| formula | space group | case | theory | remark | result |
|---|---|---|---|---|---|
| a-InGaZnO4 at a surface coverage of 6.9 OH/nm² | - | reaction O-H* + Sn(iPr)(NMe2)3 → O-Sn(iPr)(NMe2)2* + HNMe2 (first ligand exchange), in-plane supercell area of 1.16 nm² | r2SCAN+rVV10 | one patch of a glass that a learned potential made | highest occupied level of the slab (before the step, relative to vacuum) -5.87 eV; lowest unoccupied level of the slab (before the step, relative to vacuum) -4.00 eV; change in the cell's outward dipole (at the transition state, from the surface before the step) 0.45 e Å; Hirshfeld charge of the reacting O atom (at the transition state) -0.33 e |
| pristine MgO(100) | - | ordered monolayer of the phosphonic acid C8H19O3P (R-PO(OH)2 → RPO3H* + H*, R = octyl, H* on a surface anion), coverage 4.55 molecules nm⁻², 2 per surface cell | rev-vdW-DF2 | protons moved, so the layer isn't quite the equation's product; the molecules pull a cation off the surface, and may etch it | number of gauche bonds in the tails 0 per cell; mean number of bonds to the surface 3.5 per molecule; mean bond length from the molecule's O to the surface's Mg 2.11 Å |
| loss of one H atom from adsorbed CH3CH(CH3)OH to the Mo(110) surface, leaving CH3CH(CH2)OH* and H*, at a CO precoverage of 10.7 per nm² | - | in-plane cell area 1.12 nm² | harmonic transition-state theory on optB88-vdW//rev-vdW-DF2 | the same calculation in rev-vdW-DF2 missed its lab check on clean surfaces' barriers; may be too fast, as any rise to the separated fragments isn't counted | log10 of the forward rate constant in s⁻¹ (200 °C) -1.7; log10 of the forward rate constant in s⁻¹ (300 °C) 0.3; log10 of the forward rate constant in s⁻¹ (400 °C) 1.7; log10 of the reaction probability per collision from the gas (300 °C, if the layer doesn't block it) -12.6 |
| Si3N4/Si(111) | - | N atom (bonded to 1 H at 1.02 Å and 2 Si at 1.67 to 1.83 Å; 2.8 Å from the defect's centre; 1.1 Å into the amorphous Si3N4 from the interface) at an N vacancy (charge +1; 2.2 Å into the amorphous Si3N4 from the interface) in a stack | PBEsol ΔSCF on HSE06 geometries | atoms' shifts narrowly missed their lab check; one small model of the interface | core-level N 1s binding-energy shift (relative to the same atom without the defect) 1.07 eV; initial-state part of the N 1s shift (relative to the same atom without the defect) 1.25 eV; final-state (screening) part of the N 1s shift (relative to the same atom without the defect) -0.18 eV |
| near-interface V_O at Si(001)/SiO2, interface model 3 | - | 5.7 Å into the amorphous SiO2 from interface 1, total charge 0, reaction: Si-Si + H2O → Si-OH + H-Si | HSE | one path at one site in one model; not checked against measurements | energy of the initial state relative to the neutral site alone and H2O in the gas -0.18 eV; energy of the transition state relative to the neutral site alone and H2O in the gas 1.06 eV; energy of the final state relative to the neutral site alone and H2O in the gas -2.05 eV |
| nitrogen on the oxygen site near the interface of a-SiO2 on a-InGaZnO4 | - | a-InGaZnO4 side, 6.5 Å from interface 1, local coordination 1 Ga + 1 In + 1 Zn | r²SCAN | one site in one model; one charge is only metastable; the glass itself may hold the carrier; includes a wider rearrangement of the stack; not converged with the cell's size; an unsure charge correction; the same calculation in HSE06 missed its lab check | transition level above valence band of amorphous InGaZnO4 (+4/+3) 1.67 eV |
| OH-terminated amorphous SiO2 (4.1 OH nm⁻²) | - | band of the Si-O stretch of OH bonded to Si (mixed with the bend of OH bonded to Si; motion of the slab's own bonds; the higher in wavenumber of 2 such; one mode per cell) at the reacting site after the step O-H* + O-SiMe2(NMe2)* → (O)2SiMe2* + HNMe2 (earlier: SiMe2(NMe2)2 binds at O-H and loses NMe2 as HNMe2), in-plane cell area of 1.5 nm² | GGA-PBEsol | such values missed their lab check in r2SCAN+rVV10; one small patch, and a learned potential made the glass; the product may have lower forms | harmonic wavenumber 1046 cm-1 |
| Ti5Si3 | P63/mcm | Ga atom occupying a Ti lattice site, lowest-energy inequivalent site, rich limits bounded by the elemental phases or spontaneous vacancy formation, competing compounds not considered | r²SCAN | not checked against measurements | solution energy (Ti-rich, Ga from bulk Ga) 1.82 eV; solution energy (Si-rich, Ga from bulk Ga) 0.52 eV |
| monoclinic Ga2O3 | - | complex formed by an interstitial Li atom and a Li atom occupying a Ga lattice site, q = 0, S = 1/2, 4-fold coordinated Ga site with a mean O–Ga distance of 1.84 Å, approximate C1 symmetry | HSE | a lower, rearranged state exists | net spin on all the Ga atoms -0.02 electrons; net spin on all the Li atoms 0.00 electrons; net spin on all the O atoms 1.02 electrons |
| the reaction CH3OH* → CH2OH* + H* on Ru(10-15) precovered with 1.2 chd per nm² | - | 1.69 nm² cell, chd: 1,3-cyclohexadiene | r2SCAN+rVV10//rev-vdW-DF2 | the same calculation in rev-vdW-DF2 missed its lab check on clean surfaces' barriers; any barrier to entering the layer is left out | energy of the transition state relative to the gas-phase reactant -0.49 eV |
| glassy La2Si2O7 | - | reaction Si-O + NH3 → Si-NH2 + H-O of one molecule with one Si-O bond, at one 1.63 Å bond picked for a low transition state, with the attacked Si bonded to 4 O, and the leaving O to 1 Si and 2 La at angles of 100° and 130° to the bond, with the molecule beside it, before it reacts | r2SCAN+rVV10 | a learned potential made the glass; other bonds change too | Bader charge of the attacked Si 3.21 e; Bader charge of the leaving O -1.54 e; Bader charge of the molecule's N -1.36 e; Bader charge of the transferred H 0.44 e |
| nitrogen on the oxygen site near the interface of a-Al2O3 on a-InGa3Zn2O8 | - | 1.8 Å into the amorphous Al2O3 from interface 1, at a site bonded to 2 Al + 1 Ga, Fermi level at the VBM of amorphous InGa3Zn2O8, against N2 molecules and O2 molecules | HSE | one site in one model; includes a wider rearrangement of the stack; not converged with the cell's size; not checked against measurements | formation energy (charge +3) -0.11 eV |
| Al vacancy near the interface of SiO2 on polar Al0.25Ga0.75N surfaces | - | interface 1 (SiO2 against metal-polar (0001) Al0.25Ga0.75N), 3.1 Å into Al0.25Ga0.75N, bonded to 4 N | HSE | one site in one model | net spin moment (charge state -2) 1 μB; shortest distance across the vacancy, N-N (charge state -2) 3.47 Å; largest Hirshfeld spin of one atom, on N (charge state -2) 0.76 μB |
| amorphous In-Ga-Zn oxide (In:Ga:Zn = 2:1:3) | - | Zn atom (bonded to 4 O; 2.14 Å from the defect) at an O vacancy holding one H (charge +1; as H on metal; the missing O was bonded to 1 Ga and 2 Zn; nearest metals Ga at 1.8 Å, Zn at 1.9 Å, Zn at 2.1 Å, Zn at 2.9 Å and Ga at 3.3 Å) | HSE06 on r2SCAN geometries | such values missed their lab check; a learned potential made the glass | quadrupole coupling C_Q of ⁶⁷Zn 16.7 MHz |
| gas-phase ion-pair formation e⁻ + La(SiMe3)Cl2 → La(SiMe3)Cl⁺ (rearranged) + Cl⁻ + e⁻ | - | - | CCSD(T)//ωB97X-D3(BJ) | not checked against measurements | thermochemical threshold energy at 0 K 7.09 eV |
| SiO2 on GaN(1-100) | - | Si atom (bonded to 1 H at 1.44 Å and 3 O at 1.59 to 1.60 Å; bonded to the added H; 1.9 Å into the amorphous SiO2 from the interface) at an N vacancy with added 2 H (charge 0; spin moment 1 μB; 0.3 Å into the amorphous SiO2 from the interface) in a stack | HSE06 ΔSCF | atoms' shifts narrowly missed their lab check; one small model of the interface; the mean of any spin-split line; atoms move off their sites; a lower structure may be missing; the frozen core made Si's shifts 12% too large in test molecules | core-level Si 2p binding-energy shift (relative to the mean line inside the amorphous SiO2 without the defect) -0.87 eV |
| AlN(10-10) with one NH2 adsorbed at each top-layer Al site and one H at each top-layer N site | - | In atom (bonded to 3 C, and to N of the surface) of intact adsorbed InMe3, coverage 1.08 × 10¹⁴ cm⁻² | PBEsol ΔSCF on r2SCAN+rVV10 geometries | not checked against measurements | core-level In 3d5/2 binding-energy shift (relative to In bonded to 3 C in gaseous InMe3) -2.68 eV |
| amorphous Ga-Zn oxide (Ga:Zn = 1:5) | - | Zn atom (bonded to 4 O; 3.00 Å from the defect) at an O vacancy (charge 0; the missing O was bonded to 2 Ga and 1 Zn; nearest metals Ga at 1.5 Å, Ga at 1.5 Å, Zn at 2.1 Å, Zn at 3.0 Å and Zn at 3.4 Å) | r²SCAN | such values missed their lab check; a learned potential made the glass | quadrupole coupling C_Q of ⁶⁷Zn 46.6 MHz; field-gradient asymmetry η 0.32 |
| ferroelectric NbLiO3 | - | vanadium atom occupying a Nb lattice site | r2SCAN with HSE06 band edges | a charge may not be stable; this method missed its lab check on levels | zero phonon line (hole capture at charge -1) 3.54 eV; relaxation energy (hole capture at charge -1) 1.10 eV; mean phonon energy (hole capture at charge -1) 74 meV; lower bound on the Huang Rhys factor (hole capture at charge -1) 14.7; classical barrier to nonradiative capture (hole capture at charge -1) 1.37 eV; emission width at 300 K (hole capture at charge -1) 0.71 eV |
| clean InN(10-10) | - | reaction NH2N(CH3)2(g) → NH2* + N(CH3)2* (dissociative adsorption; NH2 goes to the In atom and N(CH3)2 to the N atom) at two bonded surface atoms (bare In and bare N), 1.61 nm² cell | RPBE//r2SCAN+rVV10 | not checked against measurements; a carrier lies partly on the slab's underside | adsorption energy before reaction (negative if bound) -0.89 eV; reaction energy (from the separated reactants to the product) -1.04 eV |
| gas-phase reaction Co(acac)2 + Cl → Co(CH3C(O)CHC(CH2)O)(acac) + HCl | - | acac: acetylacetonate | transition-state theory with Eckart tunneling on PW6B95-D3(BJ)//ωB97X-D3(BJ) | not checked against measurements | log10 of the rate constant in cm³ molecule⁻¹ s⁻¹ (100 °C, high-pressure limit) -9.4; log10 of the rate constant in cm³ molecule⁻¹ s⁻¹ (200 °C, high-pressure limit) -9.5; log10 of the rate constant in cm³ molecule⁻¹ s⁻¹ (300 °C, high-pressure limit) -9.7; log10 of the rate constant in cm³ molecule⁻¹ s⁻¹ (400 °C, high-pressure limit) -9.8 |
| glassy TiSi2O6 | - | reaction Ti-O + NH3 → Ti-NH2 + H-O of one molecule with one Ti-O bond, attack at Ti 6-fold coordinated by O, leaving O 3-fold coordinated by Ti at 92° and 98° to the reacting bond, one 2.18 Å bond chosen for low product energy | r2SCAN on r2SCAN+rVV10 geometries | barely checked against measurements; a learned potential made the glass; other bonds change too; probably about 0.2 eV too low, to judge by coupled cluster on molecules; the search is unsure in glasses with a metal; includes the molecule's move from another atom, where it may react more easily | activation barrier (from the molecule's lowest state beside the bond) 1.15 eV |
| amorphous In-Zn oxide (In:Zn = 2:1) | - | Zn atom (bonded to 4 O; 3.10 Å from the defect) at interstitial H (charge -1; as H on metal; nearest metals In at 1.8 Å, In at 2.1 Å, In at 2.4 Å, Zn at 3.0 Å and Zn at 3.1 Å) | LAK on r2SCAN geometries | such values missed their lab check; a learned potential made the glass; usually not the lowest form at this charge | quadrupole coupling C_Q of ⁶⁷Zn 16.9 MHz |
| Ru(EtCp)2 adsorbed on fluorinated bixbyite Y2O3(111), with 3.1 bridging F per nm² | - | coverage 0.52 per nm², intact | HSE06-D3//r2SCAN+rVV10 | not checked against measurements | adsorption energy (negative if bound) -1.58 eV |